Computed values

single platinum adatom at an A-type step, with its square microfacet, on Ag(111) / transition-state theory on RPBE with r2SCAN+rVV10's prefactor (remark: the same calculation in r2SCAN+rVV10 missed its lab check on barriers; the adatom is metastable, as it's lower once it enters or rearranges the surface) / k_edge per path for hopping along the step foot (T = 25 °C) 8200 s⁻¹ / k_edge per path for hopping along the step foot (T = 100 °C) 420000 s⁻¹ / k_edge per path for hopping along the step foot (T = 250 °C) 3.7e+07 s⁻¹ / k_edge per path for hopping along the step foot (T = 400 °C) 4.4e+08 s⁻¹
single zirconium adatom at an A-type step, with its square microfacet, on Pt(111) / transition-state theory on r2SCAN+rVV10 with PBEsol's prefactor (remark: this method missed its lab check on barriers; the adatom is metastable, as it's lower once it enters or rearranges the surface; the slab's magnetism may be an artefact) / k_edge per path for hopping along the step foot (T = 25 °C) 3.4 s⁻¹ / k_edge per path for hopping along the step foot (T = 100 °C) 900 s⁻¹ / k_edge per path for hopping along the step foot (T = 250 °C) 530000 s⁻¹ / k_edge per path for hopping along the step foot (T = 400 °C) 1.8e+07 s⁻¹
single Co adatom at a close-packed step of Nb(110) / transition-state theory on RPBE with PBEsol's prefactor (remark: the same calculation in r2SCAN+rVV10 missed its lab check on barriers; functionals disagree on its spin; the slab's magnetism may be an artefact) / k_edge per path for hopping along the step foot (T = 25 °C) 590000 s⁻¹ / k_edge per path for hopping along the step foot (T = 100 °C) 1.3e+07 s⁻¹ / k_edge per path for hopping along the step foot (T = 250 °C) 4.2e+08 s⁻¹ / k_edge per path for hopping along the step foot (T = 400 °C) 2.9e+09 s⁻¹
single Pd adatom at a close-packed step of Al(100) / transition-state theory on PBEsol with r2SCAN+rVV10's prefactor (remark: the same calculation in r2SCAN+rVV10 missed its lab check on barriers) / k_edge per path for hopping along the step foot (T = 25 °C) 130 s⁻¹ / k_edge per path for hopping along the step foot (T = 100 °C) 17000 s⁻¹ / k_edge per path for hopping along the step foot (T = 250 °C) 4e+06 s⁻¹ / k_edge per path for hopping along the step foot (T = 400 °C) 8.4e+07 s⁻¹
single Mg adatom at a close-packed step of Rh(100) / transition-state theory on r2SCAN+rVV10 with PBEsol's prefactor (remark: this method missed its lab check on barriers; the program warned about an electronic state; the slab's magnetism may be an artefact) / k_edge per path for hopping along the step foot (T = 25 °C) 2.7e+06 s⁻¹ / k_edge per path for hopping along the step foot (T = 100 °C) 4.8e+07 s⁻¹ / k_edge per path for hopping along the step foot (T = 250 °C) 1.3e+09 s⁻¹ / k_edge per path for hopping along the step foot (T = 400 °C) 8e+09 s⁻¹
isolated Sn(ads) at step B (triangular microfacet) of Ir(111) / transition-state theory on RPBE with r2SCAN+rVV10's prefactor (remark: the same calculation in r2SCAN+rVV10 missed its lab check on barriers) / k_edge per path for hopping along the step foot (T = 25 °C) 900000 s⁻¹ / k_edge per path for hopping along the step foot (T = 100 °C) 1.6e+07 s⁻¹ / k_edge per path for hopping along the step foot (T = 250 °C) 4.3e+08 s⁻¹ / k_edge per path for hopping along the step foot (T = 400 °C) 2.7e+09 s⁻¹
a single Ti adatom at a B step (with a triangular microfacet) of Hf(0001) / transition-state theory on r2SCAN+rVV10 with PBEsol's prefactor (remark: this method missed its lab check on barriers; functionals disagree on its spin; the slab's magnetism may be an artefact; only a scale, as the barrier is under 3 kT) / k_edge per path for hopping along the step foot (T = 100 °C) 1.4e+11 s⁻¹ / k_edge per path for hopping along the step foot (T = 250 °C) 3.2e+11 s⁻¹ / k_edge per path for hopping along the step foot (T = 400 °C) 4.9e+11 s⁻¹